ωB97M-V without VV10//ωB97X-D3(BJ) predicts that gaseous In(tBu)2 (name: bis(tert-butyl)indium) has a dipole moment of 0.26 D. HSE06 on r²SCAN geometries gives an In atom (neighbours O at 2.08, 2.12, 2.19, 2.29 and 2.40 Å; nearest metal Zn at 3.35 Å; 4.86 Å from the defect) at an O vacancy (charge +1; the missing O was bonded to 1 Ga and 3 Zn; nearest metals Ga at 1.8 Å, Zn at 1.9 Å, Zn at 2.4 Å, Zn at 2.4 Å and Zn at 3.3 Å) in amorphous 2:1:3 indium-gallium-zinc oxide (remark: a learned potential made the glass; it may ionize in a larger cell; this form is never the stable one in HSE06) a net s spin on the atom (in its PAW sphere) of 0.003 electrons, a net p spin on the atom (in its PAW sphere) of 0.002 electrons and a net d spin on the atom (in its PAW sphere) of 0.001 electrons. CCSD(T)//ωB97X-D3(BJ) gives the gas-phase reaction MoO2Cl2 + C6H5OH → MoO2(OC6H5)Cl + HCl (second reactant: a molecular model of a phenolic hydroxyl; surface modeled: an oxidised carbon mask, or a resist) (remark: not checked against measurements) a reaction enthalpy at 298 K of 9.8 kJ/mol. ωB97M-V//r²SCAN+rVV10 gives the reaction Zn* + 2 F* + 2 Htfac(g) → Zn vacancy + Zn(tfac)2(g) + 2 HF(g) (tfac = trifluoroacetylacetonate) at a top Zn atom (originally bonded to 4 F and 1 O) on surface-fluorinated wurtzite ZnO(10-10), θ(F) = 11.9 nm⁻² (surface area of 1.34 nm² per cell) (remark: r2SCAN+rVV10 missed its lab check on which materials etch; the surface is metastable, as it has a lower form) an overall reaction energy per atom removed of 1.44 eV. ωB97M-V//ωB97X-D3(BJ) gives the gas-phase EI fragmentation Cu(OAc) + e⁻ → [OAc]⁺ (rearrangement ion) + Cu + 2e⁻ (remark: not checked against measurements) a thermochemical threshold energy at 0 K of 11.18 eV. PBEsol ΔSCF on r²SCAN+rVV10 geometries predicts that an O atom (bonded to C, and to Ta of the surface; O-C 1.20 Å, O-surface Ta 2.27 Å; one of 2 alike) of intact adsorbed Mo(CO)6 on bare cubic TaN(100), distorted (coverage 0.65 per nm²) (remark: its lab check passed, but had no case like this; the thin slab distorts; the surface is metastable, as it has a lower form; the slab is probably too thin, so it may be 0.4 eV off) has a core-level O 1s binding energy (from the Fermi level, calibrated to one measured line) of 532.86 eV. RPBE//rev-vdW-DF2 gives a layer of atomic oxygen adsorbed on the silicon-terminated (10-11) face of hexagonal MoSi2 (in-plane cell area 1.07 nm²) (remark: not checked against measurements; the surface itself rearranges) a mean formation energy per adsorbate (11.2 per nm², against O2(g)) of -3.22 eV, a mean formation energy per adsorbate (13.1 per nm², against O2(g)) of -3.19 eV, a mean formation energy per adsorbate (15.0 per nm², against O2(g)) of -3.13 eV and a mean formation energy per adsorbate (21.6 per nm², against O2(g)) of -2.99 eV. ωB97M-V//ωB97X-D3(BJ) gives gaseous Rh(cod) (name: (1,5-cyclooctadiene)rhodium) (remark: a ground state's spin is unsure) a Rh 4d share of the extra electron's orbital in the relaxed anion of 60 %, a C 2p share of the extra electron's orbital in the relaxed anion of 28 %, a share of the extra electron's orbital in the relaxed anion that lies outside the free atoms' occupied shells of 8 % and a root-mean-square radius of the extra electron's orbital in the relaxed anion of 1.8 Å. PBE0-D3(BJ)//ωB97X-D3(BJ) predicts that gaseous ZnI (name: zinc monoiodide) (remark: not checked against measurements; probably a little low, as the bonds to iodine come out too short) has a vertical electron affinity of 1.87 eV and an anion vertical detachment energy of 2.53 eV. transition-state theory on HSE06-D3(BJ)//r²SCAN+rVV10 gives the reaction Si-H* + RuCp2 → Si-Ru(C5H5)* + CpH (RuCp2 = bis(cyclopentadienyl)ruthenium) on 4H-SiC(0001), with one H on each top Si atom (0.98 nm² cell, gas at 10 Pa) (remark: r2SCAN+rVV10 missed its lab check on sticking probabilities; a higher saddle may lie on the way; on the hexagonally stacked one of this polytype's two terraces) a log10 of the net rate per site in s⁻¹, ignoring competing reactions (150 °C) of -31.2, a log10 of the net rate per site in s⁻¹, ignoring competing reactions (250 °C) of -25.1, a log10 of the net rate per site in s⁻¹, ignoring competing reactions (350 °C) of -20.9 and a log10 of the net rate per site in s⁻¹, ignoring competing reactions (450 °C) of -17.8. r²SCAN+rVV10 gives one Cl2 molecule on freestanding N-doped porous graphene (pore of one missing six-atom ring, 6 substitutional N atoms at the rim) (in its well within the opening) a distance of its centre of mass from the sheet's mid-plane of 0.00 Å, a lateral distance of its centre of mass from the defect's centre of 0.00 Å, an acute angle between the molecule's axis and the sheet's normal of 0 degrees, a Bader charge of the molecule of 0.05 e, a shortest distance from the molecule's Cl to the sheet's N of 3.02 Å and a Cl-Cl bond length in the molecule of 1.953 Å. transition-state theory on rev-vdW-DF2//r²SCAN+rVV10 gives tricarbonyl(trimethylenemethane)ruthenium adsorbed on a full inhibitor layer of trimethoxy(propyl)silane (bound by Si(nPr)(OMe)3 + H* → SiC5H13O2* + CH4O; 2.8 per nm²), less one molecule per cell, on amorphous SiO2 with 4.1 OH per nm² (1.45 nm² cell) (remark: not checked against measurements; one patch of a glass that a learned potential made; the slab has a lower form; with estimated vibrations) a Arrhenius activation energy of molecular desorption (250 °C) of 0.66 eV, a log10 of the rate constant of molecular desorption in s⁻¹ (150 °C) of 9.7, a log10 of the rate constant of molecular desorption in s⁻¹ (250 °C) of 11.2 and a log10 of the rate constant of molecular desorption in s⁻¹ (350 °C) of 12.2. RPBE//rev-vdW-DF2 predicts that the reaction CH3N* → CH3* + N* on Si-terminated ZrSi2(021) (axes c < a < b) (remark: not checked against measurements) has a reaction energy (each species adsorbed separately) of -0.55 eV. r²SCAN+rVV10 gives polar orthorhombic (Pca21) Hf0.25Zr0.75O2 with Ge on 6.25% of the cation sites (stress-free, one quasi-random Zr23Hf7Ge2O64 cell, single domain, axis 1 the long one and 3 along the polarization as counted from fluorite) (remark: not checked against measurements) an elastic constant C44 of 81 GPa, an elastic constant C55 of 66 GPa and an elastic constant C66 of 105 GPa. rev-vdW-DF2 predicts that CH2C(O)O on O/Ir(111) at an O precoverage of 9.7 atoms/nm² (in-plane cell area 1.03 nm²) (remark: the layer rearranges into a higher form than its reference, and a lower one may exist; the search may have missed a lower arrangement of the layer) has a shortest bond from adsorbate C to surface Ir of 2.19 Å, a shortest bond from adsorbate O to surface Ir of 2.08 Å, a C-H bond length within the adsorbate of 1.09 Å, a C-C bond length within the adsorbate of 1.46 Å and a C-O bond length within the adsorbate of 1.31 Å. ωB97X-D3(BJ) gives the gas-phase oxidative addition Pt(CH3)2(cod) + H2O → PtH(CH3)2(cod)(OH) (cod: 1,5-cyclooctadiene) (remark: the path may end in a higher isomer of the product) a reaction entropy at 298 K and 1 bar of -147.6 J/(mol K) and a zero-point contribution to the reaction enthalpy of 9.3 kJ/mol.